Calculated properties

delta′-LiAl3 [Pm-3m]
functional: CHGNet 0.3.0 (machine-learned potential)
lowest optical phonon at the zone centre (negative if imaginary): 149.1 cm⁻¹

C6Hf2Si3Ta [P3m1, No. 156]
functional: PET-MAD-S 1.6 (machine-learned potential)
lowest optical phonon at the zone centre (negative if imaginary): 42.17 cm⁻¹